formula & symmetry & theory & calculated band gap E$_{g}$ [eV] \\
\hline
LiC & P63/mmc & WC & 0.0 \\